First-principles data

Task: estimate the HSE06 result for Na<sub>2</sub>NiInF<sub>7</sub> (space group Pnma).
Answer: largest sphere-integrated Ni moment magnitude 1.75 μB

Q: What does HSE06 give for TiIBr<sub>2</sub> (space group Amm2)?
A: The largest sphere-integrated Ti moment magnitude is 0.80 μB.

Q: What does HSE06 give for molybdenum triiodide (space group P6<sub>3</sub>/mcm)?
A: The largest sphere-integrated Mo moment magnitude is 2.31 μB.

Q: What does HSE06 give for C18H14CuN8 (space group P-1)?
A: The largest sphere-integrated Cu moment magnitude is 0.76 μB.

Q: What does HSE06 give for Sr<sub>2</sub>CaUAs<sub>4</sub> (space group P2/m)?
A: The largest sphere-integrated U moment magnitude is 1.30 μB and the largest sphere-integrated As moment magnitude is 0.17 μB.

Q: What does HSE06 give for Ca2Ag2F7 (space group C2/m)?
A: The largest sphere-integrated Ag moment magnitude is 0.29 μB and the largest sphere-integrated F moment magnitude is 0.21 μB.

Task: estimate the HSE06 result for K3Ce3CdS8 (space group C2/m).
Answer: largest sphere-integrated Ce moment magnitude 0.98 μB

Q: What does HSE06 give for TlInUCl<sub>6</sub> (space group P-31c)?
A: The largest sphere-integrated U moment magnitude is 1.88 μB.